Computed values

With r2SCAN+rVV10 shifted to the HSE06 gap, we obtain for Na3DyBi2Se6 in C2/m (remark: 4f levels left out) a calculated energy difference ΔE (absorption onset minus band gap) of 0.50 eV, an absorption threshold for vertical transitions at α = 10 μm⁻¹ of 2.97 eV, a direct optical absorption coefficient α at λ = 589 nm of 0.00 per μm and an ideal solar cell efficiency η (thickness L = 0.5 μm, direct absorption) of 5.7 %.
With r2SCAN, we obtain for TiTaSbO6 in P-31c a magnitude of the Ta quadrupole coupling constant of 837 MHz, a highest Ta NQR frequency of 179 MHz, an antimony electric field gradient (V_zz) of -2.34 ×10²¹ V/m², an EFG asymmetry (Sb) of 0.00, a magnitude of the Sb quadrupole coupling constant of 30.8 MHz and a highest Sb NQR frequency of 9.23 MHz.
With r2SCAN, we obtain for Sc3Rh2Au in P4/mmm a shortest Sc–Rh bond length of 2.78 Å and a shortest Sc–Au bond length of 2.93 Å.
Calculations on CuPaSn2S5 in Cmc21 with r2SCAN+rVV10 shifted to the HSE06 gap yield a RI (long-wavelength limit) of 3.03, a high-frequency relative permittivity of 9.21, a RI at 589 nm of 3.61, a long-wavelength refractive-index anisotropy of 0.232, a birefringence at 589 nm of 0.373 and an absorption threshold for vertical transitions at α = 1 μm⁻¹ of 1.64 eV.
Calculations on SrZn2Sn2 in C2/m with r2SCAN yield a rigidity modulus of 34.4 GPa, a Young's modulus (Y) of 84.7 GPa, a ν of 0.23, a mass density of 6.17 g cm⁻³, an inverse volume compressibility of 52.0 GPa and a universal anisotropic index of 0.53.
Calculations on Ce2PaO6 in P-3m1 with r2SCAN yield a shortest Pa–O bond length of 2.17 Å and a shortest Ce–O bond length of 2.36 Å.
With r2SCAN, we obtain for CaYMgAl in F-43m a Ca 3d partial density of states at the Fermi level per eV per Ca atom of 0.48, an Y 4d partial density of states at the Fermi level per eV per Y atom of 0.77 and an Al 3p partial density of states at the Fermi level per eV per Al atom of 0.10.
With r2SCAN, we obtain for ScMg2In4 in Cmmm an interband imaginary permittivity ε″ at 3 eV of 12 and an interband imaginary permittivity ε″ at 5 eV of 4.6.
With r2SCAN, we obtain for Sc3CoNi8 in R3m an atomic volume of 12.8 Å3/atom.
Calculations on La4C2Br5 in Immm with r2SCAN+rVV10 yield an interband imaginary permittivity ε″ at 0.5 eV of 6.4, an interband imaginary permittivity ε″ at 0.75 eV of 0.72, an interband imaginary permittivity ε″ at 1 eV of 0.67, an interband imaginary permittivity ε″ at 1.25 eV of 1.1, an interband imaginary permittivity ε″ at 1.5 eV of 2.3 and an interband imaginary permittivity ε″ at 2 eV of 3.3.
With r2SCAN+rVV10, we obtain for osmium tetrabromide in Pbca a Bader partial charge averaged over Os sites of 1.07 e and a Bader partial charge averaged over Br sites of -0.27 e.
With HSE06, we obtain for Ba3MoO6 in R-3 a calculated lowest direct bandgap of 3.78 eV and a calculated band gap with SOC of 3.75 eV.
With r2SCAN shifted to the HSE06 gap, we obtain for Ca4PNBr2 in P2/m a calculated energy difference ΔE (absorption onset minus band gap) of 0.11 eV, an absorption threshold for vertical transitions at α = 10 μm⁻¹ of 3.18 eV, a direct optical absorption coefficient α at λ = 589 nm of 0.00 per μm and an ideal solar cell efficiency η (thickness L = 0.5 μm, direct absorption) of 15.7 %.
Calculations on LaRh3Pt2 in P6/mmm with r2SCAN yield a colour parameter L* of 83, an a* coordinate in CIELAB color space of 2, a CIE b* of 3 and a C* of 4.
Calculations on TlPdTe in C2/m with r2SCAN+rVV10 yield a real part of the dielectric function at 633 nm of 8.2 and an ε_2 at 633 nm of 19.
With r2SCAN+U, we obtain for HfV2MoO6 in R3 a rigidity modulus of 68.3 GPa, a Young's modulus (Y) of 183 GPa, a ν of 0.34, a mass density of 6.88 g cm⁻³, an inverse volume compressibility of 194 GPa and a universal anisotropic index of 0.36.
Calculations on La12Fe3In2 in I4/mmm with r2SCAN yield an E_f of -0.08 eV per atom.
With r2SCAN, we obtain for Ho2O2(CN2) in P-3m1 an elastic stiffness constant C11 of 203 GPa, an elastic stiffness constant C12 of 100 GPa, an elastic stiffness constant C13 of 93.9 GPa, an elastic stiffness constant C33 of 261 GPa, an elastic stiffness constant C44 of 9.2 GPa and an elastic stiffness constant C14 of -3.5 GPa.
With r2SCAN+U, we obtain for Cs4CeF7 in C2/m an electron effective mass for density of states calculations of 9.1 m0, an effective density of states for electrons at T = 300 K of 6.9e+20 per cm³, a ΔE to next CB (same spin) of 0.08 eV, an energy offset to the CBM of the other spin channel of 0.01 eV, a m_dh* of 21 m0 and a N_v at 300 K of 2.5e+21 per cm³.
Calculations on V5WMo6 in Immm with r2SCAN yield an E_f of -0.13 eV per atom.
Calculations on Rb2CdH4 in Pnma with r2SCAN shifted to the HSE06 gap yield a real part of the refractive index for E ∥ a at 589 nm of 1.77, a refractive index for 589 nm light polarised parallel to the b-axis of 1.77 and a RI at 589 nm (along c) of 1.76.
Calculations on Ba2YMnO6 in Fm-3m with r2SCAN+U yield a μ_0M_s of 0.33 T and a spin polarization of the density of states at the Fermi level of -100 %.
Calculations on Ba4Au in I41/amd with r2SCAN yield an atomic volume of 53.5 Å3/atom.
With r2SCAN, we obtain for Eu2BiVO6 in Cmc21 a mean Eu Bader volume of 17.6 Å³, a mean Bi Bader volume of 20.4 Å³, a mean V Bader volume of 8.1 Å³ and a mean O Bader volume of 15.5 Å³.